clean Pt(111), one impact of a neutral 6.8 eV Xe atom, polar angle of incidence 45°, impact parameters of 0.97 Å and 1.34 Å with respect to two first-layer Pt atoms, surface temperature 0 K by r2SCAN molecular dynamics (remark: one trajectory, not a mean) => Xe projectile depth at deepest penetration (from the topmost host atom, positive downward) -1.80 Å, distance of closest approach between the projectile and any Pt atom 2.22 Å, highest recoil energy among the slab's platinum atoms 1.23 eV